DFT (r2SCAN) run on NbSi2 (space group P6222), Nb-Si divacancy (remark: not checked against measurements; a lower path may exist) finished: migration volume in the basal plane = -2.7 Å^3, effective attempt frequency from the Vineyard formula, within the basal plane = 290 THz, modulus of the saddle-point imaginary phonon frequency for migration perpendicular to the c axis = 3.4 THz
DFT (r2SCAN) run on YSi (space group Cmcm), Si monovacancy (VSi) (remark: not checked against measurements; a lower path may exist; uses lower magnetic states in which it wasn't relaxed) finished: migration volume along a = 19.7 Å^3, attempt frequency for hops along the a axis (Vineyard theory) = 16 THz, imaginary mode frequency at the transition state (absolute value), hop along a = 4.2 THz
DFT (r2SCAN) run on ScSi (space group Cmcm), Si monovacancy (VSi) (remark: not checked against measurements; a lower path may exist) finished: migration volume along a = 15.9 Å^3, attempt frequency for hops along the a axis (Vineyard theory) = 19 THz, imaginary mode frequency at the transition state (absolute value), hop along a = 3.0 THz
DFT (r2SCAN) run on ZrSi2 (space group Cmcm), interstitial Zr (remark: not checked against measurements; a lower path may exist) finished: pressure derivative of the migration enthalpy, ∂H_m/∂p, for hops along c = 7.9 Å^3, harmonic TST attempt frequency (Vineyard) for hops along c = 1.2 THz, magnitude of the imaginary frequency at the saddle point along c = 3.6 THz
DFT (r2SCAN) run on W5Si3 (space group I4/mcm), silicon-on-tungsten-site plus tungsten monovacancy pair (remark: not checked against measurements; a lower path may exist) finished: pressure derivative of the migration enthalpy, ∂H_m/∂p, for hops along c = -3.3 Å^3, magnitude of the imaginary frequency at the saddle point along c = 3.2 THz
DFT (r2SCAN) run on HfSi (space group Pnma), V_Hf-V_Si divacancy (remark: not checked against measurements; a lower path may exist) finished: migration volume along a = -1.8 Å^3, attempt frequency for hops along the a axis (Vineyard theory) = 60 THz, imaginary mode frequency at the transition state (absolute value), hop along a = 1.4 THz
DFT (r2SCAN) run on Al3Pt2 (space group P-3m1), Pt self-interstitial (Pt_i) (remark: not checked against measurements; a lower path may exist) finished: pressure derivative of the migration enthalpy, ∂H_m/∂p, for hops along c = 7.7 Å^3, harmonic TST attempt frequency (Vineyard) for hops along c = 4.1 THz, magnitude of the imaginary frequency at the saddle point along c = 3.0 THz
DFT (r2SCAN) run on Ti5Si3 (space group P63/mcm), Ti vacancy (remark: not checked against measurements; uses lower magnetic states in which it wasn't relaxed) finished: migration volume in the basal plane = 8.2 Å^3, effective attempt frequency from the Vineyard formula, within the basal plane = 4.6 THz, modulus of the saddle-point imaginary phonon frequency for migration perpendicular to the c axis = 4.6 THz
DFT (r2SCAN) run on NbAl3 (space group I4/mmm), V_Al-V_Nb divacancy, D022 structure (remark: not checked against measurements; a lower path may exist; uses lower magnetic states in which it wasn't relaxed) finished: pressure derivative of the migration enthalpy, ∂H_m/∂p, for hops along c = 2.6 Å^3, harmonic TST attempt frequency (Vineyard) for hops along c = 160 THz, magnitude of the imaginary frequency at the saddle point along c = 2.3 THz
DFT (r2SCAN) run on LaAl2 (space group Fd-3m), La monovacancy (VLa) (remark: not checked against measurements) finished: ΔV_m = 6.5 Å^3, Vineyard attempt frequency = 0.53 THz, absolute value of the saddle-point imaginary phonon frequency = 1.2 THz
DFT (r2SCAN) run on HfAl3 (space group I4/mmm), Al self-interstitial (Al_i), D022 structure (remark: not checked against measurements) finished: pressure derivative of the migration enthalpy, ∂H_m/∂p, for hops along c = 5.4 Å^3, harmonic TST attempt frequency (Vineyard) for hops along c = 2.2 THz, magnitude of the imaginary frequency at the saddle point along c = 2.9 THz
DFT (r2SCAN) run on TiSi (space group Pnma), V_Ti-V_Si divacancy (remark: not checked against measurements; uses lower magnetic states in which it wasn't relaxed) finished: migration volume along a = -2.8 Å^3, attempt frequency for hops along the a axis (Vineyard theory) = 530 THz, imaginary mode frequency at the transition state (absolute value), hop along a = 4.9 THz